Formula  Space group  Functional  Hole mass (in the ab plane) [m_e]  Hole mass (along c) [m_e]
Tl3AcAs2O6  P-3m1  r²SCAN  2.6  0.59